First-principles data

* AgPPd₅ in P4/mmm: DFT-PBEsol phonon contribution to the resistivity at T = 300 K along the best-conducting axis 8.65 micro-ohm cm, ratio of the largest to the smallest principal resistivity 1.32, ρph(77 K) from Ziman's resistivity formula 1.55 micro-ohm cm, phonon-limited (1/ρ)(dρ/dT) at T = 300 K 0.36 % per K, Drude transport lifetime τtr at T = 300 K 20.6 fs, DFT-PBEsol intraband plasma frequency 5.02 eV
* AlPtTh in P-62m: DFT-PBEsol phonon contribution to the resistivity at T = 300 K along the best-conducting axis 31.51 micro-ohm cm, ratio of the largest to the smallest principal resistivity 1.72, ρph(77 K) from Ziman's resistivity formula 8.91 micro-ohm cm, phonon-limited (1/ρ)(dρ/dT) at T = 300 K 0.35 % per K, Drude transport lifetime τtr at T = 300 K 15.2 fs, DFT-PBEsol intraband plasma frequency 2.72 eV
* ZrGaAl2 in I4/mmm: DFT-r2SCAN phonon contribution to the resistivity at T = 300 K along the best-conducting axis 9.04 micro-ohm cm, ratio of the largest to the smallest principal resistivity 2.48, Ziman resistivity ρe-ph at T = 77 K (r²SCAN) 1.28 micro-ohm cm, r2SCAN phonon-limited TCR at 300 K 0.387 % per K, τ_Drude (300 K, r2SCAN) 21.2 fs, ħω_p (r²SCAN) 4.53 eV
* LaRh₂Si₂ in I4/mmm: DFT-PBEsol phonon contribution to the resistivity at T = 300 K along the best-conducting axis 18.10 micro-ohm cm, ratio of the largest to the smallest principal resistivity 2.03, ρph(77 K) from Ziman's resistivity formula 3.57 micro-ohm cm, phonon-limited (1/ρ)(dρ/dT) at T = 300 K 0.38 % per K, Drude transport lifetime τtr at T = 300 K 11.1 fs, DFT-PBEsol intraband plasma frequency 4.02 eV
* Ba₃Ge₂C₆H₃ in R3m: DFT-PBEsol phonon contribution to the resistivity at T = 300 K along the best-conducting axis 14.08 micro-ohm cm, ratio of the largest to the smallest principal resistivity 26.42, ρph(77 K) from Ziman's resistivity formula 2.94 micro-ohm cm, phonon-limited (1/ρ)(dρ/dT) at T = 300 K 0.564 % per K, Drude transport lifetime τtr at T = 300 K 34.3 fs, DFT-PBEsol intraband plasma frequency 2.62 eV
* LiN₂ in P6₃/mmc: DFT-PBEsol phonon contribution to the resistivity at T = 300 K along the best-conducting axis 20.79 micro-ohm cm, ratio of the largest to the smallest principal resistivity 9.13, ρph(77 K) from Ziman's resistivity formula 2.39 micro-ohm cm, phonon-limited (1/ρ)(dρ/dT) at T = 300 K 0.42 % per K, Drude transport lifetime τtr at T = 300 K 9.6 fs, DFT-PBEsol intraband plasma frequency 4.15 eV
* fcc scandium dihydride: DFT-PBEsol phonon contribution to the resistivity at T = 300 K along the best-conducting axis 11.08 micro-ohm cm, ratio of the largest to the smallest principal resistivity 1.00, ρ(300 K) for 8 nm × 8 nm wire 20.0 micro-ohm cm
* CaMgN in R-3m: DFT-PBEsol phonon contribution to the resistivity at T = 300 K along the best-conducting axis 20.19 micro-ohm cm, ratio of the largest to the smallest principal resistivity 3.19, ρph(77 K) from Ziman's resistivity formula 3.26 micro-ohm cm, phonon-limited (1/ρ)(dρ/dT) at T = 300 K 0.39 % per K, Drude transport lifetime τtr at T = 300 K 27.8 fs, DFT-PBEsol intraband plasma frequency 2.59 eV
* Ta2WOs in Fm-3m: DFT-PBEsol phonon contribution to the resistivity at T = 300 K along the best-conducting axis 8.33 micro-ohm cm, ratio of the largest to the smallest principal resistivity 1.00, ρph(77 K) from Ziman's resistivity formula 1.19 micro-ohm cm, phonon-limited (1/ρ)(dρ/dT) at T = 300 K 0.37 % per K, Drude transport lifetime τtr at T = 300 K 35.8 fs, DFT-PBEsol intraband plasma frequency 4.05 eV
* In₃Mg₄N in P-3m1: DFT-r2SCAN phonon contribution to the resistivity at T = 300 K along the best-conducting axis 12.74 micro-ohm cm, ratio of the largest to the smallest principal resistivity 10.52, Ziman resistivity ρe-ph at T = 77 K (r²SCAN) 3.72 micro-ohm cm, r2SCAN phonon-limited TCR at 300 K 0.349 % per K, τ_Drude (300 K, r2SCAN) 8.6 fs, ħω_p (r²SCAN) 5.58 eV
* CuPSiZr in P4/nmm: DFT-r2SCAN phonon contribution to the resistivity at T = 300 K along the best-conducting axis 12.44 micro-ohm cm
* HfCu2 in I4/mmm: DFT-PBEsol phonon contribution to the resistivity at T = 300 K along the best-conducting axis 29.30 micro-ohm cm, ratio of the largest to the smallest principal resistivity 2.09, ρph(77 K) from Ziman's resistivity formula 6.97 micro-ohm cm, phonon-limited (1/ρ)(dρ/dT) at T = 300 K 0.35 % per K, Drude transport lifetime τtr at T = 300 K 13.8 fs, DFT-PBEsol intraband plasma frequency 3.17 eV
* AlCuNiPt in P4/nmm: DFT-PBEsol phonon contribution to the resistivity at T = 300 K along the best-conducting axis 4.96 micro-ohm cm, ratio of the largest to the smallest principal resistivity 1.33, ρph(77 K) from Ziman's resistivity formula 0.96 micro-ohm cm, phonon-limited (1/ρ)(dρ/dT) at T = 300 K 0.364 % per K, Drude transport lifetime τtr at T = 300 K 28.3 fs, DFT-PBEsol intraband plasma frequency 5.39 eV
* BaP₂Rh₂ in I4/mmm: DFT-r2SCAN phonon contribution to the resistivity at T = 300 K along the best-conducting axis 32.30 micro-ohm cm, ratio of the largest to the smallest principal resistivity 1.50, Ziman resistivity ρe-ph at T = 77 K (r²SCAN) 5.34 micro-ohm cm, r2SCAN phonon-limited TCR at 300 K 0.374 % per K, τ_Drude (300 K, r2SCAN) 7.4 fs, ħω_p (r²SCAN) 4.25 eV
* SrPd2Zn3 in P6/mmm: DFT-PBEsol phonon contribution to the resistivity at T = 300 K along the best-conducting axis 6.71 micro-ohm cm, ratio of the largest to the smallest principal resistivity 2.26, ρ(300 K) for 8 nm × 8 nm wire 13.2 micro-ohm cm
* In₂Zr in Cmmm: DFT-PBEsol phonon contribution to the resistivity at T = 300 K along the best-conducting axis 17.56 micro-ohm cm, ratio of the largest to the smallest principal resistivity 1.88, ρph(77 K) from Ziman's resistivity formula 3.71 micro-ohm cm, phonon-limited (1/ρ)(dρ/dT) at T = 300 K 0.35 % per K, Drude transport lifetime τtr at T = 300 K 16.7 fs, DFT-PBEsol intraband plasma frequency 3.71 eV
* SrCu2Si in R-3m: DFT-r2SCAN phonon contribution to the resistivity at T = 300 K along the best-conducting axis 10.64 micro-ohm cm, ratio of the largest to the smallest principal resistivity 3.60, Ziman resistivity ρe-ph at T = 77 K (r²SCAN) 2.44 micro-ohm cm, r2SCAN phonon-limited TCR at 300 K 0.359 % per K, τ_Drude (300 K, r2SCAN) 13.3 fs, ħω_p (r²SCAN) 5.13 eV
* Ti2TcRu in P4/mmm: DFT-r2SCAN phonon contribution to the resistivity at T = 300 K along the best-conducting axis 9.46 micro-ohm cm, ratio of the largest to the smallest principal resistivity 1.02, Ziman resistivity ρe-ph at T = 77 K (r²SCAN) 1.03 micro-ohm cm, r2SCAN phonon-limited TCR at 300 K 0.384 % per K, τ_Drude (300 K, r2SCAN) 13.8 fs, ħω_p (r²SCAN) 6.11 eV
* CsCu₂S₂ in I4/mmm: DFT-PBEsol phonon contribution to the resistivity at T = 300 K along the best-conducting axis 32.82 micro-ohm cm, ratio of the largest to the smallest principal resistivity 5.30, ρph(77 K) from Ziman's resistivity formula 6.75 micro-ohm cm, phonon-limited (1/ρ)(dρ/dT) at T = 300 K 0.37 % per K, Drude transport lifetime τtr at T = 300 K 18.2 fs, DFT-PBEsol intraband plasma frequency 2.45 eV
* Hg₂NaPb₂Sr in P-6m2: DFT-PBEsol phonon contribution to the resistivity at T = 300 K along the best-conducting axis 29.87 micro-ohm cm, ratio of the largest to the smallest principal resistivity 1.72, ρph(77 K) from Ziman's resistivity formula 9.74 micro-ohm cm, phonon-limited (1/ρ)(dρ/dT) at T = 300 K 0.34 % per K, Drude transport lifetime τtr at T = 300 K 6.9 fs, DFT-PBEsol intraband plasma frequency 4.14 eV
* IrSi₂Th in Cmcm: DFT-r2SCAN phonon contribution to the resistivity at T = 300 K along the best-conducting axis 17.03 micro-ohm cm, ratio of the largest to the smallest principal resistivity 2.85, Ziman resistivity ρe-ph at T = 77 K (r²SCAN) 3.43 micro-ohm cm, r2SCAN phonon-limited TCR at 300 K 0.377 % per K, τ_Drude (300 K, r2SCAN) 11.2 fs, ħω_p (r²SCAN) 4.33 eV
* CS₂Y₃ in P-3m1: DFT-PBEsol phonon contribution to the resistivity at T = 300 K along the best-conducting axis 22.23 micro-ohm cm, ratio of the largest to the smallest principal resistivity 1.02, ρph(77 K) from Ziman's resistivity formula 2.72 micro-ohm cm, phonon-limited (1/ρ)(dρ/dT) at T = 300 K 0.39 % per K, Drude transport lifetime τtr at T = 300 K 11.3 fs, DFT-PBEsol intraband plasma frequency 4.41 eV
* NaPd₃Sn₂ in P6mm: DFT-r2SCAN phonon contribution to the resistivity at T = 300 K along the best-conducting axis 16.49 micro-ohm cm
* Li3Cu2P2 in R-3m: DFT-PBEsol phonon contribution to the resistivity at T = 300 K along the best-conducting axis 10.79 micro-ohm cm, ratio of the largest to the smallest principal resistivity 39.16, ρph(77 K) from Ziman's resistivity formula 2.58 micro-ohm cm, phonon-limited (1/ρ)(dρ/dT) at T = 300 K 0.38 % per K, Drude transport lifetime τtr at T = 300 K 15.8 fs, DFT-PBEsol intraband plasma frequency 4.40 eV